Relaxed structures from a DFT study of V on Al's site at the threading mixed (a+c) dislocation in AlN (P63mc)

They can include metastable forms and reference structures, such as a clean host or a free molecule. Learned potentials proposed many of the starting structures, and made any amorphous part.

The defect in the dipole's cell (Al335N336V, net moment 2 μB), relaxed in r2SCAN:
672
Lattice="18.421 -18.8895 1.8583 18.7425 18.8895 -2.6399 0 0 9.9566" pbc="T T T"
N 22.892 11.66 -1.551
N 16.701 11.747 -1.475
N 19.83 11.79 -1.451
Al 27.491 7.235 -1.41
N 15.289 14.512 -1.376
Al 25.949 9.856 -1.273
N 18.448 14.443 -1.257
N 21.555 14.396 -1.288
Al 24.438 7.207 -1.085
Al 13.486 9.947 -1.146
Al 26.07 4.579 -1.045
Al 15.105 7.202 -1
V 19.781 9.888 -0.962
Al 22.9 9.873 -1.004
Al 24.462 12.524 -1.026
N 20.376 17.105 -0.985
N 17.288 17.165 -0.98
Al 18.241 7.19 -0.882
Al 21.382 7.179 -0.91
Al 16.623 9.921 -0.942
Al 15.131 12.664 -0.941
Al 27.891 2.031 -0.767
Al 16.83 4.503 -0.795
Al 19.958 4.512 -0.768
Al 23.042 4.51 -0.84
Al 18.284 12.628 -0.796
Al 21.414 12.595 -0.823
Al 34.482 0.985 -0.654
Al 31.4 1.251 -0.679
Al 24.85 1.847 -0.668
Al 18.683 1.814 -0.574
Al 21.771 1.815 -0.597
Al 16.936 15.348 -0.612
Al 20.058 15.292 -0.586
Al 29.574 -0.486 -0.517
Al 23.593 -0.881 -0.371
Al 26.664 -0.803 -0.376
N 31.872 4.677 -0.305
Al 18.89 18.015 -0.284
Al 25.461 -3.564 -0.095
Al 9.438 0.451 -0.073
Al 33.414 3.705 -0.098
N 30.387 -4.28 -0.01
N 7.095 4.415 -0.014
Al 28.65 -3.455 0.127
Al 6.547 0.777 0.051
Al 3.488 0.867 0.057
Al 27.193 -6.241 0.198
Al 13.182 -3.685 0.236
N 28.983 4.641 0.328
N 8.837 7.103 0.309
Al 5.429 3.537 0.387
N 10.375 4.271 0.483
N 27.44 7.25 0.47
N 10.407 9.922 0.468
Al 30.356 -6.123 0.556
N 8.717 -4.668 0.63
Al 8.619 3.433 0.603
N 25.9 9.882 0.613
Al 11.771 -6.376 0.709
Al 30.554 3.87 0.728
Al 7.197 6.209 0.704
N 11.965 7.118 0.659
N 7.174 -7.276 0.788
N 26.054 4.558 0.836
N 24.415 7.211 0.803
N 13.516 9.95 0.772
N 32.626 -1.582 0.896
Al 29.019 6.4 0.886
N 15.124 7.193 0.914
N 22.852 9.889 0.888
N 24.411 12.561 0.862
Al 10.262 -9.022 0.975
Al 10.274 -3.88 0.999
N 13.678 4.41 0.967
Al 10.363 6.125 1.048
N 18.265 7.206 1.02
N 21.366 7.199 0.985
Al 27.474 9.006 1.04
N 16.656 9.927 0.966
N 15.151 12.677 0.969
Al 32.218 -3.405 1.091
N 27.939 1.954 1.116
N 16.854 4.49 1.112
N 19.975 4.502 1.131
N 23.047 4.504 1.052
N 19.773 9.913 1.051
N 18.279 12.63 1.105
N 21.372 12.604 1.072
Al 8.746 -6.416 1.2
N 5.817 -4.573 1.161
N 31.42 1.391 1.218
N 24.875 1.821 1.231
Al 11.936 8.975 1.204
N 34.491 1.039 1.252
N 12.502 1.608 1.331
N 15.608 1.758 1.318
N 18.706 1.797 1.328
N 21.795 1.799 1.304
Al 25.983 6.346 1.307
N 20.01 15.324 1.315
N 16.901 15.365 1.292
N 29.551 -0.528 1.354
Al 27.623 3.745 1.391
Al 13.555 6.257 1.421
Al 24.41 8.984 1.369
Al 13.516 11.788 1.365
N 7.79 -1.969 1.495
N 20.53 -0.911 1.54
N 23.613 -0.902 1.528
N 26.672 -0.838 1.518
Al 12.162 3.437 1.544
Al 22.931 6.303 1.544
Al 15.07 9.023 1.463
Al 22.908 11.655 1.536
N 4.718 -1.831 1.598
N 11.319 -1.335 1.633
N 14.355 -1 1.638
N 17.444 -0.922 1.574
Al 34.25 -0.794 1.595
Al 24.618 3.63 1.644
Al 16.71 6.311 1.599
Al 19.838 6.309 1.633
Al 18.215 9.014 1.585
Al 21.33 8.992 1.554
Al 16.687 11.731 1.592
N 18.845 18.053 1.614
N 22.322 -14.387 1.71
N 19.205 -14.338 1.724
Al 7.38 -3.751 1.724
N 22.352 -3.62 1.745
Al 31.312 -0.507 1.746
Al 15.321 3.578 1.721
Al 19.823 11.697 1.653
Al 15.256 14.461 1.686
N 19.251 -3.617 1.762
N 25.486 -3.592 1.813
N 9.412 0.483 1.79
Al 18.452 3.61 1.778
Al 21.551 3.608 1.755
N 33.388 3.786 1.773
Al 18.432 14.402 1.816
Al 21.536 14.363 1.795
Al 18.831 -17.979 1.937
N 16.151 -14.269 1.881
N 20.934 -11.685 1.874
N 24.082 -11.734 1.935
N 22.553 -9.018 1.941
N 20.945 -6.317 1.884
N 24.071 -6.32 1.926
N 16.179 -3.637 1.869
N 6.556 0.818 1.941
Al 23.378 0.916 1.945
Al 26.479 0.996 1.884
Al 29.576 1.385 1.913
N 17.837 -11.644 1.972
N 19.434 -8.991 1.963
N 17.848 -6.31 1.966
Al 4.391 -3.638 1.975
N 28.671 -3.47 2.026
Al 14.129 0.83 2.013
N 3.506 0.898 1.955
Al 17.201 0.894 1.995
Al 20.287 0.903 1.98
Al 33.034 2.006 2.025
N 16.346 -8.98 2.133
N 25.698 -9.024 2.065
N 27.222 -6.257 2.109
N 13.156 -3.761 2.103
Al 17.273 17.124 2.095
Al 20.352 17.075 2.092
Al 20.729 -15.297 2.21
N 14.77 -11.608 2.246
N 14.782 -6.343 2.188
Al 19.024 -1.805 2.215
Al 22.109 -1.802 2.193
Al 25.202 -1.762 2.208
Al 28.296 -1.626 2.209
Al 11.172 0.52 2.177
Al 17.661 -15.258 2.29
Al 15.951 -1.827 2.287
Al 9.483 -1.486 2.331
Al 6.338 -1.018 2.275
Al 3.232 -0.923 2.328
N 5.451 3.573 2.294
Al 22.475 -12.616 2.426
N 13.271 -8.975 2.449
Al 20.822 -4.507 2.386
Al 23.943 -4.496 2.412
Al 12.9 -1.972 2.397
Al 19.375 -12.581 2.45
Al 20.987 -9.902 2.516
Al 19.41 -7.199 2.53
Al 22.512 -7.21 2.503
N 30.406 -6.129 2.479
Al 17.746 -4.507 2.459
N 8.633 3.436 2.493
N 30.417 3.709 2.499
Al 16.32 -12.536 2.64
Al 17.904 -9.879 2.621
Al 24.108 -9.928 2.562
Al 25.653 -7.192 2.611
N 11.719 -6.345 2.588
Al 27.122 -4.408 2.563
Al 8.189 1.593 2.648
N 7.225 6.227 2.614
N 11.728 -11.599 2.667
Al 16.349 -7.204 2.696
Al 14.722 -4.553 2.656
Al 5.106 1.743 2.653
Al 2.021 1.803 2.653
Al 27.248 -9.943 2.758
N 10.146 -3.664 2.77
Al 31.961 4.608 2.808
N 28.96 6.362 2.767
Al 14.843 -9.856 2.88
N 10.208 -8.997 2.857
Al 28.801 -7.115 2.872
N 27.427 8.981 2.923
Al 13.298 -12.485 3.037
Al 13.3 -7.21 3.012
N 32.165 -3.428 2.97
Al 7.099 4.376 3.049
N 10.418 6.126 2.97
N 8.69 -6.364 3.079
Al 11.706 -4.557 3.104
Al 30.428 -4.293 3.076
N 11.971 8.963 3.12
N 25.93 6.313 3.194
Al 11.791 -9.856 3.266
N 27.525 3.672 3.256
N 13.583 6.242 3.332
N 24.373 8.967 3.257
N 13.542 11.795 3.282
Al 10.265 -7.25 3.45
N 12.142 3.447 3.436
Al 29.093 4.618 3.445
N 22.891 6.278 3.437
Al 8.808 7.09 3.369
N 15.088 9.02 3.373
N 22.891 11.66 3.425
N 34.216 -0.76 3.486
N 24.554 3.589 3.535
N 16.706 6.297 3.503
N 19.814 6.291 3.531
N 18.214 9.011 3.496
N 21.313 8.982 3.458
Al 10.38 9.916 3.529
N 16.7 11.748 3.499
N 7.281 -3.667 3.591
N 31.293 -0.522 3.617
N 15.3 3.557 3.627
Al 10.421 4.297 3.569
Al 27.488 7.235 3.568
N 19.825 11.704 3.558
N 15.29 14.51 3.603
Al 8.835 -4.627 3.748
N 18.419 3.585 3.682
N 21.504 3.577 3.654
Al 11.948 7.127 3.719
Al 25.939 9.855 3.705
N 18.455 14.428 3.72
N 21.548 14.383 3.689
N 18.846 -17.944 3.839
N 23.33 0.877 3.846
N 26.431 0.95 3.787
N 29.533 1.327 3.802
Al 13.495 9.946 3.832
Al 7.219 -7.258 3.885
N 4.321 -3.597 3.867
N 14.102 0.795 3.908
N 17.165 0.861 3.894
N 20.244 0.87 3.881
N 33.022 2.053 3.905
Al 26.068 4.58 3.934
Al 24.435 7.209 3.896
Al 32.627 -1.65 3.967
Al 13.656 4.451 4.028
Al 15.109 7.204 3.981
Al 16.646 9.925 4.032
Al 22.877 9.875 3.971
Al 24.459 12.522 3.954
Al 15.133 12.662 4.038
N 20.377 17.101 3.994
N 17.291 17.159 3.998
N 20.746 -15.268 4.113
N 18.983 -1.838 4.114
N 22.072 -1.835 4.094
N 25.169 -1.801 4.11
N 28.257 -1.686 4.105
N 11.154 0.55 4.053
Al 23.038 4.517 4.136
Al 18.257 7.208 4.089
Al 21.367 7.197 4.061
Al 19.782 9.898 4.087
Al 21.405 12.576 4.146
N 17.666 -15.225 4.185
N 15.91 -1.866 4.183
N 9.425 -1.382 4.233
N 6.28 -0.965 4.178
N 3.178 -0.879 4.228
Al 27.89 2.032 4.211
Al 16.834 4.511 4.181
Al 19.959 4.516 4.21
Al 18.29 12.609 4.174
N 19.374 -12.56 4.347
N 22.488 -12.593 4.329
Al 5.829 -4.597 4.258
N 20.793 -4.529 4.286
N 23.928 -4.518 4.319
N 12.881 -2.026 4.276
Al 34.482 0.985 4.325
Al 31.4 1.251 4.3
Al 24.849 1.849 4.31
N 20.982 -9.893 4.416
N 19.386 -7.207 4.426
N 22.504 -7.217 4.407
N 17.704 -4.535 4.353
Al 12.504 1.673 4.401
Al 15.592 1.788 4.392
Al 18.684 1.816 4.404
Al 21.771 1.817 4.381
Al 16.941 15.339 4.364
Al 20.058 15.287 4.393
N 16.304 -12.511 4.526
N 17.883 -9.871 4.513
N 24.119 -9.922 4.47
N 25.663 -7.204 4.524
N 14.661 -4.589 4.54
N 27.121 -4.442 4.479
Al 29.573 -0.486 4.461
N 8.138 1.655 4.539
Al 17.362 -17.036 4.565
N 16.307 -7.216 4.585
Al 7.737 -2.044 4.594
Al 20.51 -0.892 4.617
Al 23.593 -0.88 4.607
Al 26.663 -0.803 4.602
N 1.978 1.844 4.553
N 5.064 1.789 4.552
N 27.276 -9.953 4.675
Al 4.688 -1.866 4.676
Al 11.289 -1.215 4.728
Al 14.341 -0.957 4.713
Al 17.427 -0.898 4.651
N 31.873 4.677 4.673
Al 18.891 18.012 4.693
Al 19.243 -14.371 4.806
Al 22.343 -14.416 4.784
N 14.805 -9.861 4.766
N 28.834 -7.133 4.791
Al 19.238 -3.598 4.84
Al 22.333 -3.601 4.818
N 13.254 -12.5 4.915
N 13.243 -7.237 4.896
Al 25.462 -3.563 4.884
Al 9.438 0.451 4.905
Al 33.414 3.706 4.88
Al 16.212 -14.308 4.974
Al 20.949 -11.698 4.952
Al 24.077 -11.746 5.003
Al 19.445 -8.989 5.044
Al 22.548 -9.015 5.016
Al 17.854 -6.296 5.05
Al 20.938 -6.304 4.962
Al 24.054 -6.304 4.999
N 11.622 -4.636 4.972
N 30.387 -4.281 4.968
Al 16.178 -3.61 4.953
Al 6.547 0.777 5.03
Al 3.488 0.867 5.035
N 7.095 4.415 4.965
Al 17.873 -11.658 5.059
N 11.744 -9.878 5.147
Al 25.678 -9.023 5.133
Al 28.65 -3.456 5.106
Al 16.374 -8.978 5.222
Al 27.194 -6.242 5.177
Al 13.181 -3.685 5.214
Al 14.826 -11.63 5.34
N 10.207 -7.28 5.329
Al 14.804 -6.323 5.282
N 28.983 4.641 5.307
N 8.837 7.103 5.287
Al 5.429 3.537 5.365
N 27.441 7.249 5.448
N 10.407 9.922 5.446
Al 13.315 -8.986 5.544
Al 30.357 -6.124 5.534
N 10.375 4.27 5.462
N 8.716 -4.668 5.609
Al 8.619 3.433 5.581
N 11.965 7.118 5.637
N 25.902 9.881 5.589
Al 11.77 -6.376 5.687
Al 30.554 3.87 5.706
Al 7.197 6.209 5.683
N 13.515 9.949 5.748
Al 11.789 -11.626 5.766
N 7.171 -7.276 5.766
N 26.054 4.558 5.814
N 24.415 7.21 5.783
N 24.412 12.561 5.841
N 32.626 -1.583 5.874
N 13.678 4.409 5.945
Al 29.02 6.399 5.864
N 15.125 7.192 5.894
N 16.651 9.93 5.935
N 22.859 9.892 5.859
N 15.151 12.677 5.948
Al 10.259 -9.022 5.954
Al 10.273 -3.881 5.978
N 23.048 4.502 6.028
Al 10.363 6.125 6.026
N 18.266 7.197 5.989
N 21.366 7.189 5.953
Al 27.476 9.006 6.017
N 19.776 9.904 6.013
N 21.377 12.603 6.039
N 5.815 -4.575 6.139
Al 32.22 -3.406 6.069
N 27.939 1.954 6.095
N 16.854 4.488 6.089
N 19.975 4.501 6.111
N 18.275 12.629 6.073
Al 8.744 -6.417 6.179
N 34.492 1.036 6.23
N 31.421 1.39 6.196
N 24.875 1.82 6.209
Al 11.935 8.975 6.181
N 29.551 -0.528 6.333
N 12.502 1.608 6.309
N 15.608 1.757 6.295
N 18.706 1.796 6.306
N 21.795 1.798 6.282
Al 25.984 6.345 6.286
Al 24.414 8.985 6.346
Al 13.515 11.787 6.343
N 20.01 15.321 6.294
N 16.901 15.363 6.269
Al 27.624 3.745 6.37
Al 13.554 6.256 6.4
Al 15.067 9.024 6.439
N 17.32 -16.994 6.463
N 7.789 -1.97 6.473
N 20.53 -0.911 6.518
N 23.613 -0.902 6.506
N 26.673 -0.838 6.496
Al 12.161 3.436 6.522
Al 22.931 6.3 6.52
Al 18.197 9.001 6.543
Al 21.35 8.978 6.511
Al 22.909 11.654 6.513
N 4.717 -1.834 6.577
N 11.319 -1.335 6.611
N 14.355 -1 6.616
N 17.444 -0.923 6.552
Al 34.252 -0.797 6.572
Al 24.618 3.629 6.621
Al 16.711 6.307 6.576
Al 19.839 6.308 6.611
Al 16.687 11.73 6.569
Al 19.825 11.71 6.613
N 18.846 18.052 6.591
N 22.322 -14.387 6.688
N 19.205 -14.338 6.702
Al 7.379 -3.751 6.703
N 19.251 -3.617 6.74
N 22.352 -3.62 6.723
Al 31.313 -0.508 6.724
Al 15.321 3.577 6.698
Al 21.552 3.608 6.733
Al 15.256 14.461 6.664
N 16.179 -3.637 6.847
N 25.486 -3.592 6.792
N 9.412 0.483 6.768
Al 18.452 3.609 6.756
N 33.389 3.785 6.751
Al 18.431 14.399 6.795
Al 21.537 14.361 6.773
Al 18.831 -17.978 6.915
N 16.152 -14.269 6.859
N 20.934 -11.685 6.853
N 24.081 -11.734 6.913
N 19.434 -8.991 6.941
N 22.553 -9.018 6.92
N 17.848 -6.31 6.945
N 20.945 -6.317 6.862
N 24.071 -6.32 6.905
N 6.555 0.817 6.919
N 3.506 0.896 6.934
Al 23.379 0.916 6.923
Al 26.479 0.996 6.862
Al 29.577 1.385 6.891
N 17.837 -11.644 6.95
N 25.697 -9.024 7.044
Al 4.386 -3.644 6.952
N 28.671 -3.47 7.004
Al 14.129 0.829 6.991
Al 17.201 0.894 6.973
Al 20.287 0.903 6.959
Al 33.034 2.004 7.003
N 16.346 -8.98 7.111
N 27.221 -6.257 7.087
N 13.156 -3.762 7.082
Al 17.273 17.123 7.073
Al 20.352 17.074 7.07
Al 20.729 -15.297 7.188
N 14.77 -11.608 7.224
N 14.782 -6.343 7.166
Al 19.024 -1.805 7.194
Al 22.109 -1.802 7.171
Al 25.202 -1.762 7.186
Al 28.296 -1.626 7.187
Al 11.172 0.52 7.156
Al 17.661 -15.258 7.268
Al 15.951 -1.827 7.265
Al 9.482 -1.486 7.309
Al 6.337 -1.019 7.253
Al 3.232 -0.925 7.306
N 5.451 3.572 7.272
Al 19.375 -12.581 7.429
Al 22.475 -12.616 7.404
N 13.271 -8.975 7.427
Al 17.746 -4.507 7.437
Al 20.822 -4.507 7.364
Al 23.943 -4.496 7.39
Al 12.9 -1.972 7.375
Al 20.987 -9.902 7.494
Al 24.108 -9.928 7.54
Al 19.41 -7.199 7.508
Al 22.512 -7.21 7.481
N 30.406 -6.129 7.457
Al 27.122 -4.408 7.541
N 8.633 3.436 7.471
N 30.418 3.708 7.476
Al 16.32 -12.536 7.618
N 11.729 -11.599 7.645
Al 17.904 -9.879 7.599
Al 25.653 -7.192 7.589
N 11.719 -6.345 7.566
Al 14.723 -4.553 7.634
Al 8.189 1.592 7.626
Al 5.106 1.742 7.631
Al 2.022 1.802 7.631
N 7.225 6.226 7.592
Al 27.247 -9.943 7.736
Al 16.349 -7.203 7.674
N 10.147 -3.664 7.748
N 28.962 6.361 7.745
N 10.21 -8.998 7.834
Al 31.961 4.607 7.786
Al 14.844 -9.856 7.858
Al 28.801 -7.115 7.851
N 32.165 -3.428 7.948
N 10.417 6.125 7.948
N 27.432 8.98 7.9
Al 13.299 -12.485 8.015
Al 13.3 -7.21 7.99
Al 7.098 4.376 8.027
N 8.691 -6.364 8.058
Al 11.706 -4.557 8.082
Al 30.428 -4.293 8.054
N 11.966 8.962 8.097
Al 11.792 -9.856 8.243
N 27.526 3.671 8.235
N 25.934 6.311 8.172
N 24.39 8.966 8.234
N 13.579 6.24 8.31
Al 8.807 7.09 8.347
N 15.071 9.019 8.35
N 13.54 11.795 8.26
Al 10.265 -7.25 8.428
N 12.141 3.446 8.414
Al 29.094 4.617 8.424
N 22.9 6.265 8.415
N 21.391 8.936 8.394
N 18.132 8.962 8.435
N 34.217 -0.761 8.464
N 24.557 3.586 8.513
Al 10.421 4.297 8.547
N 16.697 6.281 8.482
N 19.815 6.292 8.515
Al 10.377 9.916 8.507
N 7.281 -3.667 8.569
N 31.293 -0.523 8.595
N 15.296 3.552 8.605
N 21.505 3.575 8.633
Al 8.835 -4.627 8.726
N 18.418 3.583 8.66
Al 11.946 7.127 8.697
N 18.846 -17.946 8.817
N 4.321 -3.599 8.843
N 23.33 0.876 8.825
N 26.432 0.949 8.765
N 29.533 1.327 8.781
Al 7.22 -7.259 8.863
Al 32.628 -1.65 8.945
N 14.101 0.793 8.886
N 17.165 0.86 8.873
N 20.243 0.869 8.86
N 33.022 2.053 8.883
N 11.154 0.55 9.031
Al 13.654 4.45 9.006
N 20.746 -15.269 9.091
N 18.983 -1.838 9.093
N 22.071 -1.835 9.073
N 25.169 -1.802 9.088
N 28.257 -1.686 9.083
N 17.667 -15.226 9.163
Al 5.829 -4.597 9.236
N 15.91 -1.866 9.161
N 9.425 -1.382 9.211
N 6.28 -0.966 9.156
N 3.178 -0.879 9.206
N 19.374 -12.56 9.325
N 22.488 -12.594 9.307
N 17.704 -4.535 9.331
N 20.793 -4.529 9.264
N 23.928 -4.518 9.298
N 12.881 -2.027 9.254
N 20.982 -9.893 9.394
N 24.119 -9.923 9.448
N 19.386 -7.207 9.405
N 22.504 -7.217 9.385
Al 12.503 1.673 9.379
Al 15.59 1.785 9.37
Al 17.363 -17.037 9.543
N 16.304 -12.511 9.504
N 17.883 -9.871 9.491
N 25.663 -7.204 9.502
N 14.662 -4.589 9.519
N 27.121 -4.442 9.457
N 8.138 1.655 9.518
N 1.978 1.844 9.531
N 5.064 1.789 9.53
N 16.307 -7.216 9.563
Al 7.737 -2.045 9.572
Al 17.427 -0.899 9.629
Al 20.51 -0.893 9.596
N 27.274 -9.953 9.653
N 14.806 -9.861 9.744
Al 4.688 -1.867 9.654
Al 11.289 -1.215 9.705
Al 14.341 -0.958 9.692
Al 19.244 -14.371 9.784
Al 22.343 -14.416 9.762
N 28.833 -7.133 9.769
Al 19.238 -3.599 9.819
Al 22.332 -3.601 9.797
N 13.255 -12.501 9.893
Al 20.949 -11.698 9.931
N 13.244 -7.237 9.874
Al 20.938 -6.304 9.94
Al 16.178 -3.611 9.932
Al 16.212 -14.309 9.952
Al 17.873 -11.658 10.037
Al 24.076 -11.746 9.982
Al 19.445 -8.989 10.023
Al 22.548 -9.015 9.994
Al 17.854 -6.296 10.028
Al 24.053 -6.304 9.977
N 11.623 -4.636 9.951
N 11.746 -9.879 10.125
Al 25.677 -9.023 10.111
Al 16.374 -8.978 10.2
Al 14.827 -11.63 10.318
N 10.208 -7.28 10.307
Al 14.804 -6.323 10.26
Al 13.316 -8.986 10.522
Al 11.79 -11.626 10.744
N 17.32 -16.995 11.441
